Sb at the Te position (Sb_Te) (site 3 of 3) in Mg2Zn2SeTe3 (Pm) (biaxial strain: +2%, strain plane: (001) ({0001} in the hexagonal basis), doping level: 1 in 12) was studied in PBEsol+D3 (remark: doubtful: it includes the strain energy of another functional's geometry), where its substitution energy equals 2.17 eV. Cd at the Ca position (Cd_Ca) in CaGe2 (P-3m1) (on 1 of 9 sublattice sites) was studied in PBE (remark: doubtful), where its substitution energy equals 1.84 eV. B at the Ga position (B_Ga) in GaAs (on 1 of 16 sublattice sites) was studied in SCAN (remark: doubtful: it includes the strain energy of another functional's geometry), where its substitution energy equals 1.35 eV. Within PBE+D3(BJ), P at the Se position (P_Se) in Mo2S2SeTe (P3m1) (on 1 of 4 sublattice sites) is found to have a lattice constant a of 3.266 Å, a lattice constant c of 12.33 Å, a mean distance from the doped site to its 3 nearest neighbours of 2.432 Å and a change in volume per atom of -1.507 %. Mo4Se5S3 (Cm) was studied in r²SCAN+D3(BJ), where its mean spacing of the layers equals 6.407 Å. Within SevenNet-l3i5 (machine-learned potential), a (1 1 1) slab of L12 PtAu3 (Pm-3m) (9.3-Å-thick slab) is found to have a surface energy of 0.95 J/m2. Within PBE, the (100) surface of theta-Al2O3 (C2/m) (5.7 Å film) is found to have an ionization energy of 7.15 eV. Ni4Si3Ge (Pm) was studied in PET-OMat-S (machine-learned potential), where its bulk modulus equals 156 GPa.